r²SCAN run on Ba6RhPdAu in P-31c finished: 5d-projected local density of states at the Fermi level per eV per barium atom = 0.59, 4d-projected local density of states at the Fermi level per eV per rhodium atom = 0.12, 4d-projected local density of states at the Fermi level per eV per palladium atom = 0.041, 5d-projected local density of states at the Fermi level per eV per gold atom = 0.015
r²SCAN run on monoclinic Ca3NiCu in #11 finished: 3d-projected local density of states at the Fermi level per eV per calcium atom = 0.42, 3d-projected local density of states at the Fermi level per eV per nickel atom = 0.54, 3d-projected local density of states at the Fermi level per eV per copper atom = 0.038
r²SCAN run on CeAm5N6 in C2/m finished: 5d-projected local density of states at the Fermi level per eV per cerium atom = 0.17, 4f-projected local density of states at the Fermi level per eV per cerium atom = 0.60, 6d-projected local density of states at the Fermi level per eV per americium atom = 0.14, 5f-projected local density of states at the Fermi level per eV per americium atom = 1.22, 2p-projected local density of states at the Fermi level per eV per nitrogen atom = 0.10
r²SCAN run on La6Pt3Te in P21/m finished: 5d-projected local density of states at the Fermi level per eV per lanthanum atom = 1.14, 4f-projected local density of states at the Fermi level per eV per lanthanum atom = 0.11, 5d-projected local density of states at the Fermi level per eV per platinum atom = 0.079, 5s-projected local density of states at the Fermi level per eV per tellurium atom = 0.015, 5p-projected local density of states at the Fermi level per eV per tellurium atom = 0.083